| crystal | system | method | remark | isotropic ²⁹Si hyperfine coupling a [MHz] | axial ²⁹Si hyperfine coupling b (A∥ = a + 2b) [MHz] |
|---|---|---|---|---|---|
| Si | Se_Si-V_Si pair, charge -1, spin 1/2, about Cs symmetry, nucleus: Si with 3 Si at 2.36 to 2.43 Å, with the most spin, mean of 2 alike | PBEsol on HSE06 geometries | not a gapped ground state in this method; sensitive to the k-mesh; the isotropic part lacks core polarization | -267 | -10.3 |